Formula, Symmetry, Method, Result
Ti4Rh5Al, #123, r2SCAN, mean Bader basin volume (Ti) 9.5 Å³; mean Bader basin volume (Rh) 20.1 Å³; mean Bader basin volume (Al) 5.5 Å³
MnTeO2, #166, r²SCAN+U, mean Bader basin volume (Mn) 9.6 Å³; mean Bader basin volume (Te) 22.0 Å³; mean Bader basin volume (O) 13.3 Å³
TaCrP, #62, r2SCAN, mean Bader basin volume (Ta) 13.8 Å³; mean Bader basin volume (Cr) 10.2 Å³; mean Bader basin volume (P) 16.3 Å³
Y4Au3Zn, #25, r2SCAN, mean Bader basin volume (Y) 16.7 Å³; mean Bader basin volume (Au) 32.0 Å³; mean Bader basin volume (Zn) 27.0 Å³
Cu6MgOF11, #1, r²SCAN+U, mean Bader basin volume (Cu) 10.3 Å³; mean Bader basin volume (Mg) 4.8 Å³; mean Bader basin volume (O) 11.5 Å³; mean Bader basin volume (F) 12.9 Å³
Sr3FeSn2O9, #164, r²SCAN+U, mean Bader basin volume (Sr) 16.2 Å³; mean Bader basin volume (Fe) 6.8 Å³; mean Bader basin volume (Sn) 9.1 Å³; mean Bader basin volume (O) 13.1 Å³
CsZnO, #71, r²SCAN+rVV10, mean Bader basin volume (Cs) 38.5 Å³; mean Bader basin volume (Zn) 22.9 Å³; mean Bader basin volume (O) 17.3 Å³
MgCO3·3H2O, P21/c, r²SCAN+rVV10, mean Bader basin volume (Mg) 4.7 Å³; mean Bader basin volume (H) 1.7 Å³; mean Bader basin volume (C) 3.4 Å³; mean Bader basin volume (O) 16.6 Å³